Calculated properties

r²SCAN run on N on O's site in amorphous InGaZnO4 of low density (5.24 g/cm³), at an O site originally bonded to Ga at 1.91 Å, Zn at 1.95 Å, In at 2.17 Å (remark: a learned potential made the glass; not checked against measurements, and a related check on crystals missed; one site in one model) finished: ε(+/-) − Ev = 0.23 eV